DFT results

At the GGA-PBEsol level, a neutral P vacancy (VP) (site 5 of 5) in Ga2In4P5As in Pm, monoclinic (24-atom cell, from the pure elements) shows a defect formation energy of 2.2 eV. According to GGA-PBEsol, neutral H at an interstitial site (H_{i}) in Ni2PO5 in Fddd, orthorhombic (32-atom cell, from the pure elements) has a defect formation energy of -0.1 eV. At the N12 level, a neutral Na vacancy (VNa) in CoCaNaH6 in F-43m, cubic (36-atom cell, from the pure elements) shows a defect formation energy of 3.3 eV. At the MACE-MPA-0 (machine-learned potential) level, a neutral Ti vacancy (VTi) in PbTi2Ba3O9 in Amm2, orthorhombic (30-atom cell, from the pure elements) shows a defect formation energy of 13.7 eV. At the DFT-LDA level, a neutral Sb vacancy (VSb) (site 2 of 2) in Al5In2As5Sb2 in Cm, monoclinic (42-atom cell, from the pure elements) (remark: doubtful: it includes the strain energy of another functional's geometry) shows a defect formation energy of 3.4 eV. At the GGA-PBEsol level, a neutral Ge vacancy (4-fold site) in Ca2PtGe2 in C2/m (30-atom cell, from the pure elements) shows a defect formation energy of 2.0 eV. At the mBEEF level, the neutral Se self-interstitial (Se_{i}) in SnHf2Se6 in C2/m, monoclinic (27-atom cell, from the pure elements) (remark: doubtful: it includes the strain energy of another functional's geometry) shows a defect formation energy of 2.2 eV. According to r²SCAN, a neutral Pd vacancy (Vac_{Pd}) in PdVS2 in P-6m2, hexagonal (36-atom cell, from the pure elements) has a defect formation energy of 1.0 eV. At the PET-OMat-S (machine-learned potential) level, a neutral Y vacancy (VY) (6-fold site) in Y8Si3Te3Se in R-3m, rhombohedral (30-atom cell, from the pure elements) shows a defect formation energy of 3.9 eV. At the r²SCAN level, neutral H at an interstitial site (H_{i}) in Sr2GeO4 (strontium orthogermanate) in I4/mmm, tetragonal (35-atom cell, from the pure elements) (remark: doubtful: it includes the strain energy of another functional's geometry) shows a defect formation energy of 2.6 eV. According to r²SCAN, a neutral Rh antisite on the Sb site (RhSb) (site 2 of 3) in AgRh3Sr2Sb4 in P-4m2, tetragonal (30-atom cell, from the pure elements) has a defect formation energy of 1.4 eV. At the r²SCAN+SOC level, the neutral Li self-interstitial (Li_{i}) in HgLiRbF6 in P312, trigonal (27-atom cell, from the pure elements) shows a defect formation energy of -6.5 eV. According to HSE, a neutral Pt vacancy (site 1 of 5) in Pt5Pd7 in Cm (36-atom cell, Pd-rich) (remark: doubtful: it includes the strain energy of another functional's geometry) has a defect formation energy of 1.0 eV. According to PET-OMat-S (machine-learned potential), a neutral H vacancy in TaSe2H in R3m (28-atom cell, from the pure elements) (remark: doubtful: it includes the strain energy of another functional's geometry) has a defect formation energy of 0.6 eV. According to SevenNet-l3i5 (machine-learned potential), a neutral Al antisite on the As site (AlAs) (site 5 of 6) in Al7PAs6 in R3m, rhombohedral (42-atom cell, from the pure elements) has a defect formation energy of 2.9 eV. At the r²SCAN+SOC level, a neutral Ti vacancy (site 3 of 5) in Ti12InSn3 in Pmmm (32-atom cell, from the pure elements) shows a defect formation energy of 1.8 eV. At the SevenNet-l3i5 (machine-learned potential) level, the neutral W self-interstitial (W_{i}) in W4C3 in R-3m, rhombohedral (28-atom cell, C-rich) shows a defect formation energy of 8.9 eV. At the r²SCAN level, a neutral Ba vacancy (site 1 of 2) in LiBa3Ta2O9 in P-3m1 (30-atom cell, from the pure elements) shows a defect formation energy of 10.5 eV. According to r²SCAN, a neutral Zn vacancy (VZn) (site 2 of 2) in Zn6Au6Ca in C2/m, monoclinic (26-atom cell, from the pure elements) has a defect formation energy of 0.8 eV. According to optB88-vdW, a neutral Te antisite on the Se site (TeSe) in K2Sb2SeTe3 in P1, triclinic (32-atom cell, from the pure elements) (remark: doubtful: it includes the strain energy of another functional's geometry) has a defect formation energy of 0.4 eV. At the HSE level, a neutral Si vacancy (VSi) (site 4 of 5) in Si5C7 in Pm, monoclinic (24-atom cell, Si-rich) (remark: doubtful: it includes the strain energy of another functional's geometry) shows a defect formation energy of 3.2 eV. According to GGA-PBEsol, neutral B at an interstitial site (B_{i}) in SnZn4La2Ge3 in P-4m2, tetragonal (30-atom cell, from the pure elements) has a defect formation energy of 1.8 eV. According to MACE-MPA-0 (machine-learned potential), a neutral Cr vacancy (VCr) (site 1 of 4) in GaCr8Ta3 in P3m1, trigonal (36-atom cell, from the pure elements) has a defect formation energy of 2.8 eV. At the PBEsol+D3 level, a neutral O vacancy (VO) in bismoclite (bismuth chloride oxide) (24-atom cell, from the pure elements) (remark: doubtful: it includes the strain energy of another functional's geometry) shows a defect formation energy of 3.9 eV.